DFT results

Within PBEsol, Ta7V (space group Pmmm) (under biaxial strain of +0.8% in the (100) plane) is found to have an electronic density of states near the Fermi level (within about 0.2 eV) of 1.407 states/eV per atom, an E(ε) − E(0) of 1.402 meV/atom and an average in-plane stress (σ_xx + σ_yy)/2 (tensile > 0) of 1.867 GPa. Within r²SCAN, LaYCu2Si2 (space group P-3m1) is found to have an electronic density of states near the Fermi level (within about 0.2 eV) of 0.317 states/eV per atom. Within HSE06, Hf3Ti3CN2 (space group P31m) is found to have an electronic density of states near the Fermi level (within about 0.2 eV) of 0.679 states/eV per atom. AgSnSb (space group P3m1) was studied in vdW-DF2, where its electronic density of states near the Fermi level (within about 0.2 eV) equals 0.537 states/eV per atom and its Fermi velocity averaged over the Fermi surface equals 6.916 10⁵ m/s.